DFT results

Formula & Symmetry & Theory & Average volume per atom [A^3/atom] \\
\hline
Zn$_{3}$HgTe$_{4}$ & P3m1, no. 156 & PBE & 30.7 \\